Simulation summary

r2SCAN0 run on rhombohedral Ba24Sr7ZnO32 in R3m finished: calculated E_gap = 4.55 eV
HSE06 run on trigonal Mg4Sb2O9 in P-3c1 finished: calculated E_gap = 4.93 eV
HSE06 run on monoclinic TlIn3S5 in C2/m finished: calculated E_gap = 2.56 eV
HSE06 run on monoclinic SrTiGeO5 in P2_1/c finished: calculated E_gap = 4.75 eV
r²SCAN run on orthorhombic LaPm2Si4 in Immm (remark: 4f levels left out) finished: calculated E_gap = 0.00 eV
HSE06+D3 run on orthorhombic Sr2Sn in Pnma finished: calculated E_gap = 0.27 eV
HSE06 run on Ba2PtO3 in Imm2 finished: calculated E_gap = 1.91 eV
r2SCAN0 run on triclinic Bi8CuAl7(BO3)16 in P1 finished: calculated E_gap = 3.40 eV